| compound | case | theory | length of its H-Si bond to the surface (before the kick) [Å] | Bader charge of the kicked H (before the kick) [e] |
|---|---|---|---|---|
| (111)-oriented Si slab with one Si-H bond per top atom, to which 1.7 HCl per nm² is then added | recoil ejection of H from the surface, kick along the outward normal to the H atom, which has 1 H-Si bond to the surface and is outermost, 1.15 nm² cell at 0 K | DFT-r2SCAN | 1.48 | -0.61 |